Simulation summary

Q: What does r2SCAN + T-matrix and Boltzmann transport give for the point defect Sn_Hf in baddeleyite-type HfO2 (charge -2, no free-carrier scattering, 1e20 defects/cm³, averaged over directions) (remark: this method missed its lab check on dopants that give free carriers; the defect's scattering is probably a little low; the host's anharmonic force constants fit less well than usual)?
A: The lattice contribution to thermal conductivity at 300 K including boundary scattering with Lb = 20 nm is 4.73 W m⁻¹ K⁻¹, the lattice contribution to thermal conductivity at 300 K including boundary scattering with Lb = 100 nm is 7.05 W m⁻¹ K⁻¹ and the lattice contribution to thermal conductivity at 300 K including boundary scattering with Lb = 1000 nm is 9.64 W m⁻¹ K⁻¹.

Q: What does r2SCAN-D4//ωB97X-D3(BJ) give for gaseous InMe(NH3) (name: ammine(methyl)indium) (remark: not checked against measurements)?
A: The ionisation energy (vertical) is 6.68 eV and the first adiabatic ionization energy is 6.42 eV.

Q: What does CCSD(T)//PBE0-D3(BJ) give for the gas-phase reaction Si(OMe)3(SMe) → Si(OMe)3 + SMe (remark: not checked against measurements)?
A: The bond dissociation enthalpy at 298 K is 389.2 kJ mol⁻¹.

Q: What does PBE0-D3(BJ)//ωB97X-D3(BJ) give for electron-impact production of F⁺ from gaseous SiF with neutral Si and 2 free electrons in the final state (remark: not checked against measurements)?
A: The thermodynamic threshold (T = 0 K) is 23.37 eV.

Task: estimate the rev-vdW-DF2 result for an ordered monolayer of the thiol C4H10S (R-SH → RS* + ½ H2, R = butyl) on pristine (110) facet of Ta (5.21 molecules per nm², 2 per cell) (remark: not checked against measurements).
Answer: average reaction energy per adsorbate (uncoated surface and gas as reference, negative = favourable) -2.85 eV, reaction energy per unit area relative to the uncoated surface and gas-phase molecules (negative = favorable) -14.9 eV/nm² and φ (uncoated substrate) 5.01 eV

Task: estimate the scalar-relativistic r2SCAN result for a neutral H atom interacting with a neutral Ne atom in vacuum (lowest electronic state found, the interaction energy over the bare nuclei's repulsion) (remark: not checked against measurements).
Answer: screening function φ(0.6 Å) 0.0582, screening function φ(0.7 Å) 0.0424, screening function φ(0.8 Å) 0.0336, screening function φ(0.9 Å) 0.0278, screening function φ(1 Å) 0.0231 and screening function φ(1.1 Å) 0.0189

Task: estimate the PBEsol + defect scattering theory result for the point defect P_i in vanadium silicide (VSi2) (P6222) (remark: not checked against measurements; only the initial slope, as a whole at.% may add far less).
Answer: direction-averaged residual resistivity per atomic percent in the dilute limit 68.5 μΩ cm per at.%

Task: estimate the r²SCAN result for an In atom (bonded to 4 O and 1 H; to 5 O without the defect; 1.84 Å from the defect) at an O vacancy holding two H (charge 0; as two H on metals; the missing O was bonded to 2 In and 1 Zn; nearest metals In at 2.1 Å, In at 2.5 Å, Zn at 2.5 Å, Zn at 2.6 Å and Zn at 3.7 Å) in low-density amorphous InGaZnO4 (4.75 g/cm³) (remark: not checked against measurements; a learned potential made the glass; with the core hole its sign may differ).
Answer: In 1s binding energy shift in the initial-state approximation, relative to the In mean in the pristine film 0.10 eV and In 1s BE shift (initial state only, same atom, defective minus pristine) 0.00 eV

Q: What does ωB97M-V//r2SCAN+rVV10 give for the reaction Mo(CO)5* + H2 → Mo(CO)4(H2)* + CO on Mo(CO)6-treated amorphous SiO2 (4.1 OH/nm², Mo(CO)5 adsorbed, CO released) (1.45 nm² cell) (remark: not checked against measurements; one patch of a glass that a learned potential made; the slab has a lower form)?
A: The reaction energy from the separated reactants to the adsorbed products is 0.59 eV, the overall energy change of reaction from isolated reactants to isolated products is 0.73 eV and the product desorption energy is 0.14 eV.

Task: estimate the harmonic transition-state theory on r2SCAN+rVV10//rev-vdW-DF2 result for the elementary step SiCl2I* + * → SiClI* + Cl* on NiSi2(111) with Si termination (remark: the same calculation in rev-vdW-DF2 missed its lab check on barriers).
Answer: log10 of the rate constant of the forward reaction in s⁻¹ at 200 °C 2.3, log10 of the rate constant of the forward reaction in s⁻¹ at 300 °C 4.1, log10 of the rate constant of the forward reaction in s⁻¹ at 400 °C 5.4 and base-10 logarithm of the per-site reverse rate constant in s⁻¹ at 300 °C and unit coverages 4.1

Q: What does RPBE//rev-vdW-DF2 give for H2/Ru(0001) with 2.5 acac nm⁻² preadsorbed (1.59 nm² cell, acac: acetylacetonate) (remark: the same calculation in rev-vdW-DF2 missed its lab check on clean surfaces; it may split as it lands; the clean surface's cell may differ in width)?
A: The ΔΔE_ads vs. clean surface (positive = weaker binding) is -0.19 eV.

Q: What does optB88-vdW//rev-vdW-DF2 give for SiCl3I* → SiCl3* + I* on Si-terminated TiSi(210) (b < c < a) (remark: the same calculation in rev-vdW-DF2 missed its lab check)?
A: The energy barrier for the surface reaction from the adsorbed initial state is 0.19 eV and the Ea,app (from the gas-phase reactant) is -0.75 eV.

Q: What does harmonic transition-state theory on RPBE//rev-vdW-DF2 give for the reaction WO2Cl2* + Si* → WO2Cl* + SiCl* on W(110) (remark: a pose with a barely broken bond is lower)?
A: The log10 of the forward rate constant in site⁻¹ s⁻¹ at 200 °C and unit coverages is 10.1, the log10 of the forward rate constant in site⁻¹ s⁻¹ at 300 °C and unit coverages is 10.6 and the log10 of the forward rate constant in site⁻¹ s⁻¹ at 400 °C and unit coverages is 10.9.

Task: estimate the rev-vdW-DF2 result for Ti(NMe2)4 adsorbed on Mo(110), with half a layer of O in threefold hollows (2×1) (coverage 0.89 per nm², intact) (remark: not checked against measurements; at best metastable, as a reacted form is lower in r2SCAN+rVV10).
Answer: Ead (negative values indicate attraction to the surface) -1.72 eV

Q: What does optB88-vdW//rev-vdW-DF2 give for the reaction Mo(N(CH3)2)4(NH2)* → Mo(N(CH3)2)3(NH2)* + N(CH3)2* on Mo/N-terminated β-Mo2N(001) (remark: the same calculation in rev-vdW-DF2 missed its lab check)?
A: The energy barrier for the surface reaction from the adsorbed initial state is 0.13 eV.

Task: estimate the HSE result for O vacancy near the amorphous HfO2/amorphous In2O3 interface (6.5 Å into the amorphous In2O3 from interface 1, total charge +2, reaction: H in the O vacancy + H on a nearby anion → the vacancy + H2) (remark: one path at one site in one model; may include a change elsewhere in the stack; the reactants have a lower arrangement; the products have a lower arrangement; not checked against measurements).
Answer: reaction energy 0.40 eV